First-principles data

HfGe5N8 [I-4] was studied in DFT (r2SCAN), where its highest zone-centre vibration of the computed cell equals 876.9 cm⁻¹. orthorhombic Ca2CdBi2 [Cmc2_1] was studied in hybrid DFT (HSE06), where its volume equals 32 Å³/atom.